{"formula": "La3Rh4P4", "sg": "Immm", "xc": "r²SCAN", "shear modulus [GPa]": 66.9, "Young modulus [GPa]": 173, "Poisson's ratio σ": 0.29, "density [g/cm^3]": 7.72, "bulk modulus B [GPa]": 137, "universal elastic anisotropy index": 0.08}
{"formula": "Y2IrAl7Ge4 (yttrium iridium aluminum germanide)", "sg": "P-421m, No. 113", "xc": "r²SCAN", "g(EF) [per eV per atom]": 0.18}